Calculations on Cu migration by the interstitial mechanism in anatase TiO2 in I41/amd (path: the lowest for long-range travel, charge +2) with hybrid DFT (HSE06) (remark: the supercell may bias an open shell's anisotropy; not checked against measurements) yield a lowest principal value of the elastic dipole difference, saddle point minus orientation-averaged ground state (positive = expansive) of -5.7 eV, a middle eigenvalue of ΔP = P_saddle − ⟨P_ground state⟩, with ⟨ ⟩ the average over orientations (positive for lattice expansion) of 1.7 eV and a maximum eigenvalue of the elastic dipole difference P_saddle − ⟨Pgs⟩, with ⟨ ⟩ the average over orientations (positive = expansive) of 7.3 eV.
With DFT (PBEsol), we obtain for Co migration by the interstitial mechanism in zinc-blende SiGe in F-43m (an ordered alloy, path: the lowest for long-range travel, charge +1) (remark: a rival form or path lies close; not checked against measurements) a lowest principal value of the elastic dipole difference, saddle point minus orientation-averaged ground state (positive = expansive) of -1.1 eV, a middle eigenvalue of ΔP = P_saddle − ⟨P_ground state⟩, with ⟨ ⟩ the average over orientations (positive for lattice expansion) of -1.1 eV and a maximum eigenvalue of the elastic dipole difference P_saddle − ⟨Pgs⟩, with ⟨ ⟩ the average over orientations (positive = expansive) of 2.8 eV.